Computed values

crystal  symmetry  theory  remark  highest zone-center phonon frequency [cm-1]
MgHg2Zn2S5  Imm2  PET-OMAD-S (machine-learned potential)  without LO-TO splitting  378
L12 CrNi3  -  r²SCAN  without LO-TO splitting  291